Computed values

formula & space group & case & functional & remark & C$_Q$(⁶³Cu) [MHz] \\
\hline
c-BN & - & B-site Cu, charge -1, spin 1/2, about Cs symmetry, nucleus: Cu with 4 N at 1.81 to 1.82 Å, part of the defect and with the most spin & r2SCAN on HSE06 geometries & not checked against measurements & 52.2 \\
α-quartz silica & P3$_2$21, no. 154 & gallium–copper defect pair (Ga$_\text{Si}$–Cu$_\text{i}$), charge +1, spin 1/2, about C1 symmetry, nucleus: Cu with 4 O at 1.85 to 2.37 Å, part of the defect and with the most spin & PBEsol on HSE06 geometries & not checked against measurements & 52.3 \\